Computed values

- YAl3N4 [Cm], W_Al, ordered alloy, Wyckoff position 2a, coordinated by 4 N at an average distance of 1.96 Å: r2SCAN (remark: the spin is unsure) local moment on the W atom (charge -1, in its PAW sphere) 1.21 μB
- 1T-hafnium disulphide [P-3m1], W_i: r2SCAN+rVV10 (remark: a lower state may be missing; the spin is unsure; this charge state isn't settled) local moment on the W atom (charge +4, in its PAW sphere) 1.61 μB, local moment on the W atom (charge +3, in its PAW sphere) 2.10 μB, local moment on the W atom (charge +2, in its PAW sphere) 1.58 μB